DFT results

Pt5AlSi [P4/mmm], neutral Pt vacancy (12-fold site), 28-atom cell by r2SCAN -> D(E) averaged from about 0.4 eV below to about 0.4 eV above E_F 0.369 states/eV per atom
monoclinic Ti-Ru-Al compound Ti5Ru8Al3 [P2/m], Ru_Al× (site 1 of 2), supercell of 32 atoms by PBEsol -> D(E) averaged from about 0.4 eV below to about 0.4 eV above E_F 0.456 states/eV per atom
Hf3AuCu2Zn3 [P31m], Sc substituting for Hf, 1 in 9 by HSE06 -> D(E) averaged from about 0.4 eV below to about 0.4 eV above E_F 0.461 states/eV per atom
cubic Y4AsSe3 [Pm-3m], P_Se, site fraction 1/12 by r2SCAN+SOC -> D(E) averaged from about 0.4 eV below to about 0.4 eV above E_F 0.407 states/eV per atom